Computed values

r2SCAN gives heavily molybdenum-doped ZnO (P63mc, 6.25% of the zinc replaced, 2.6×10²¹ dopant atoms/cm³) (supercell with periodic neutral dopants, lattice constants from r2SCAN for the undoped host, m site, no spin-orbit) (remark: not checked against measurements; another form is close in energy, and other methods may prefer it) a mean energy of the second-lowest minority-spin molybdenum d level in the conduction band above the valence band maximum of 4.40 eV, a lowest energy of the second-lowest minority-spin Mo-d-like band in the conduction band above the valence band maximum of 3.76 eV, a top of the second-lowest minority-spin d level of Mo in the conduction band relative to EV of 6.22 eV, an occupation of the second-lowest minority-spin Mo d level in the CB of 0.0 % and a Mo site share of the second-lowest spin-minority Mo d resonance in the conduction band of 60 %.